Calculated properties

crystal & space group & theory & result \\
\hline
Ge2 P1 Sc6 Te3 & C2/m & r2SCAN & unscreened plasma energy of free electrons 2.90 eV; least unscreened plasma energy over polarisations 2.49 eV; lowest plasmon 0.70 eV; width of clear window above plasmon 0.00 eV; sunlight absorbed by an opaque piece 59 %; daylight through a 10 nm film 36 % \\
Ca1 O12 Sn4 Sr3 & Pm & r2SCAN & mean electron effective mass 0.39 m_e \\
H1 Si1 Sr1 & R-3m & r2SCAN & mean Bader basin volume (Sr) 19.7 Å³; mean Bader basin volume (Si) 25.9 Å³; mean Bader basin volume (H) 14.1 Å³ \\
As2 H1 Li2 Mn2 & I4/mmm & r2SCAN & nearest neighbours (Mn–H) 1.95 Å; nearest neighbours (Li–H) 2.35 Å; nearest neighbours (Mn–As) 2.59 Å \\